Relaxed structures from a DFT study of S on C's site next to a vacancy of Si in SiC (P63mc); 4H polytype, on the hexagonal site of Si and the quasi-cubic site of C

They can include metastable forms, forms that only their symmetry keeps from distorting, and reference structures, such as a clean host or a free molecule. Many lattices were held, and may come from another functional. Learned potentials proposed many of the starting structures, and made any amorphous part.

A supercell with the defect (79 C, 1 S and 79 Si atoms, charge +1, net moment 3 μB), relaxed in HSE06:
159
Lattice="-6.1558 10.6622 0 7.6948 -2.6655 -10.0772 -12.3116 -5.3311 0" pbc="T T T"
Si -3.087 -0.01 -10.064
Si 0.016 -0.012 -10.059
Si -1.513 2.652 -10.054
Si 1.561 2.661 -10.058
Si 0.006 5.347 -10.06
C -6.161 -5.328 -8.199
C -3.079 -5.327 -8.191
C -7.694 -2.664 -8.19
C -4.62 -2.657 -8.198
C -1.532 -2.658 -8.197
C 1.541 -2.663 -8.188
C 4.618 -2.665 -8.193
C -9.233 0.001 -8.188
C -6.161 0.003 -8.193
C -3.076 0.003 -8.185
C 0.006 0 -8.178
C 3.076 0.003 -8.191
C -10.774 2.661 -8.197
C -7.697 2.666 -8.191
C -4.624 2.662 -8.177
C -1.523 2.659 -8.167
C 1.546 2.666 -8.177
C -6.153 5.334 -8.19
C -3.075 5.34 -8.177
C 0.003 5.333 -8.179
Si -4.631 -6.227 -7.595
Si -6.157 -3.552 -7.569
Si 0.003 -3.551 -7.564
Si -3.077 -3.534 -7.594
Si -7.695 -0.889 -7.559
Si -4.622 -0.879 -7.568
Si -1.538 -0.884 -7.557
Si 1.543 -0.889 -7.554
Si 4.61 -0.89 -7.571
Si -9.236 1.776 -7.564
Si -6.162 1.776 -7.555
Si -3.079 1.78 -7.554
Si 3.084 1.776 -7.553
Si -7.688 4.44 -7.583
Si -4.615 4.443 -7.56
Si -1.539 4.444 -7.555
Si 1.542 4.444 -7.553
Si -3.077 7.114 -7.554
Si -0.003 7.11 -7.559
Si 0.011 1.774 -7.542
C -7.708 -6.226 -5.683
C -9.231 -3.554 -5.66
C -6.155 -3.553 -5.673
C -3.076 -3.529 -5.696
C -10.774 -0.888 -5.66
C -7.695 -0.889 -5.663
C -4.62 -0.869 -5.682
C -1.541 -0.882 -5.662
C 1.537 -0.887 -5.661
C -12.315 1.777 -5.663
C -9.238 1.776 -5.665
C -6.166 1.783 -5.659
C -3.081 1.783 -5.661
C 0.003 1.779 -5.654
C -10.791 4.431 -5.697
C -7.696 4.445 -5.67
C -4.625 4.446 -5.662
C -1.543 4.444 -5.662
C -6.157 7.114 -5.665
C -3.081 7.11 -5.661
Si -9.254 5.346 -5.249
Si -6.169 -5.329 -5.071
Si -4.624 -2.65 -5.071
Si -10.776 2.655 -5.051
Si -10.769 -2.664 -5.036
Si -7.692 -2.665 -5.039
Si -1.53 -2.653 -5.05
Si -9.234 -0.003 -5.041
Si -6.159 0.004 -5.042
Si -3.08 0.009 -5.041
Si 0.002 0.005 -5.038
Si 3.077 0.002 -5.04
Si -7.704 2.663 -5.046
Si -4.621 2.67 -5.04
Si -1.539 2.669 -5.039
Si -6.154 5.344 -5.047
Si -3.08 5.334 -5.043
Si -0.003 5.33 -5.042
Si -4.613 8.002 -5.04
Si -1.543 7.998 -5.041
C -4.604 -2.446 -3.234
C -12.319 -0.009 -3.152
C -6.16 0.013 -3.152
C -3.069 0.023 -3.151
C -13.861 2.645 -3.151
C -10.785 2.637 -3.153
C -7.699 2.673 -3.151
C -1.54 2.672 -3.15
C -12.494 5.212 -3.233
C -3.083 5.326 -3.153
C -7.675 8.024 -3.152
C -9.246 -5.331 -3.15
C -10.771 -2.662 -3.148
C -7.692 -2.666 -3.149
C -9.233 -0.003 -3.149
C 0.001 0.012 -3.149
C -4.626 2.671 -3.149
C -6.158 5.335 -3.15
S -9.497 5.486 -3.062
C -4.614 7.999 -3.149
Si -10.773 -4.435 -2.52
Si -7.703 -4.434 -2.514
Si -12.312 -1.78 -2.522
Si -9.231 -1.78 -2.52
Si -6.167 -1.775 -2.512
Si -3.058 -1.75 -2.51
Si -13.856 0.877 -2.521
Si -10.783 0.858 -2.52
Si -7.694 0.879 -2.517
Si -4.616 0.893 -2.52
Si -1.534 0.903 -2.521
Si -12.322 3.526 -2.51
Si -15.385 3.556 -2.521
Si -6.155 3.557 -2.508
Si -3.08 3.553 -2.521
Si -4.599 6.226 -2.516
Si -6.133 8.912 -2.518
Si -9.256 3.396 -2.449
Si -7.562 6.321 -2.449
C -10.77 -4.44 -0.624
C -12.31 -1.776 -0.626
C -9.228 -1.777 -0.624
C -6.152 -1.776 -0.623
C -13.851 0.887 -0.627
C -10.771 0.886 -0.625
C -7.689 0.888 -0.624
C -4.614 0.889 -0.624
C -1.535 0.892 -0.626
C -12.309 3.545 -0.622
C -9.225 3.535 -0.599
C -15.387 3.555 -0.626
C -6.155 3.556 -0.617
C -3.078 3.555 -0.627
C -13.849 6.22 -0.624
C -7.671 6.226 -0.597
C -4.61 6.221 -0.622
C -9.223 8.889 -0.622
C -6.15 8.888 -0.624
C -10.76 6.214 -0.395
Si -10.771 -2.664 -0.01
Si -7.69 -2.667 -0.003
Si -15.386 -0.002 -0.002
Si -12.315 -0.001 -0.009
Si -9.229 -0.001 -0.007
Si -6.15 -0.001 -0.001
Si -3.074 0.005 -0.004
Si 0.001 0.002 -0.008
Si -16.924 2.667 0
Si -13.855 2.662 -0.004
Si -4.613 2.664 -0.002
Si -1.54 2.668 -0.01
Si -15.39 5.33 -0.007
Si -12.327 5.317 0
Si -10.767 8.016 0.001
